- single B adatom on the W(211) surface: DFT (PBEsol) (remark: the same calculation in r2SCAN+rVV10 missed its lab check on barriers; the saddle lies beneath the surface) hopping diffusion barrier E_hop along the next-easiest direction after the easiest 1.563 eV